Calculated properties

| crystal | symmetry | case | method | remark | result |
|---|---|---|---|---|---|
| TiNbC2 | No. 166 | - | PBE | - | D(E) averaged from about 0.2 eV below to about 0.2 eV above E_F 0.323 states/eV per atom; average Fermi velocity 6.099 10⁵ m/s |
| W2MoSi6 | No. 12 | uniaxial strain ∥ [001]: +2.4%, transverse dimensions constant | BLYP | doubtful | D(E) averaged from about 0.2 eV below to about 0.2 eV above E_F 0.088 states/eV per atom |
| CoSbO4 | No. 119 | (100) in-plane biaxial strain of -1.6% | PBEsol | - | D(E) averaged from about 0.2 eV below to about 0.2 eV above E_F 0.354 states/eV per atom; spin polarization near E_F -54.05 %; strain energy E_s 6.344 meV/atom; ⟨σ_∥⟩ (tension positive) -5.474 GPa |
| ScYAl2As4 | No. 139 | - | r2SCAN | - | D(E) averaged from about 0.2 eV below to about 0.2 eV above E_F 0.202 states/eV per atom |
| W4GaAlC2 | No. 187 | uniaxial [0001] strain of +1% | PBEsol | - | D(E) averaged from about 0.2 eV below to about 0.2 eV above E_F 0.581 states/eV per atom; strain energy E_s 0.799 meV/atom; applied uniaxial stress (σ > 0 for tension) 1.809 GPa |
| InSbPAs | No. 25 | - | PBE+D3(BJ) | doubtful | D(E) averaged from about 0.2 eV below to about 0.2 eV above E_F 0.257 states/eV per atom; average Fermi velocity 5.938 10⁵ m/s |
| SnPbGe2 | No. 25 | - | PBE | - | D(E) averaged from about 0.2 eV below to about 0.2 eV above E_F 0.220 states/eV per atom; average Fermi velocity 5.387 10⁵ m/s |
| Mg2AgCd | Fm-3m | at 8 GPa | WC | - | D(E) averaged from about 0.2 eV below to about 0.2 eV above E_F 0.242 states/eV per atom; average Fermi velocity 13.44 10⁵ m/s |
| MoRe | No. 221 | pressurized to 16 GPa | r2SCAN | - | D(E) averaged from about 0.2 eV below to about 0.2 eV above E_F 0.815 states/eV per atom; average Fermi velocity 7.063 10⁵ m/s |
| TaVN2 | No. 123 | - | PBEsol | - | D(E) averaged from about 0.2 eV below to about 0.2 eV above E_F 0.723 states/eV per atom; average Fermi velocity 4.952 10⁵ m/s |
| NiTa2S4 | - | sheet | revPBE | - | D(E) averaged from about 0.2 eV below to about 0.2 eV above E_F 0.529 states/eV per atom |
| Ta2WPtSi4 | No. 6 | uniaxial [010] strain of +1.5% | PBEsol | - | D(E) averaged from about 0.2 eV below to about 0.2 eV above E_F 0.591 states/eV per atom |
| RuRh | No. 10 | - | LDA | - | D(E) averaged from about 0.2 eV below to about 0.2 eV above E_F 1.012 states/eV per atom |
| ZrVC2 | No. 166 | - | r2SCAN | - | D(E) averaged from about 0.2 eV below to about 0.2 eV above E_F 0.422 states/eV per atom; average Fermi velocity 4.246 10⁵ m/s |
| MoSiC2 | No. 115 | - | SCAN | - | D(E) averaged from about 0.2 eV below to about 0.2 eV above E_F 0.683 states/eV per atom; average Fermi velocity 3.754 10⁵ m/s |
| CuCd4As3 | P-6m2 | at 6 GPa | SCAN | - | D(E) averaged from about 0.2 eV below to about 0.2 eV above E_F 0.312 states/eV per atom |
| TiVO4 | No. 65 | - | PBEsol | - | D(E) averaged from about 0.2 eV below to about 0.2 eV above E_F 0.461 states/eV per atom; spin polarization near E_F 97.34 %; largest local spin magnetic moment μ_spin 0.734 Bohr magnetons |
| NbRuCo3Cu3 | P-4m2 | - | PBE | - | D(E) averaged from about 0.2 eV below to about 0.2 eV above E_F 0.926 states/eV per atom; spin polarization near E_F -43.43 %; largest local spin magnetic moment μ_spin 1.341 Bohr magnetons |
| Sn5GeSi4 | No. 160 | (11-20) in-plane biaxial strain of -2% | PBE | - | D(E) averaged from about 0.2 eV below to about 0.2 eV above E_F 0.155 states/eV per atom |
| Sr2Cu2SiGe | Pmm2 | -2% biaxial strain in the (001) plane | PBE | - | D(E) averaged from about 0.2 eV below to about 0.2 eV above E_F 0.594 states/eV per atom |
| hcp Ir | No. 194 | - | PBE | - | D(E) averaged from about 0.2 eV below to about 0.2 eV above E_F 1.225 states/eV per atom; E − E_fcc 74.80 meV/atom |
| TaW4 | No. 12 | - | PBE | - | D(E) averaged from about 0.2 eV below to about 0.2 eV above E_F 0.374 states/eV per atom |
| AgAsO2 | No. 99 | pressurized to 1.5 GPa | PBEsol | doubtful | D(E) averaged from about 0.2 eV below to about 0.2 eV above E_F 0.102 states/eV per atom |
| Ga2BAsSb2 | P3m1 | - | PBEsol+D3(BJ) | doubtful | D(E) averaged from about 0.2 eV below to about 0.2 eV above E_F 0.037 states/eV per atom |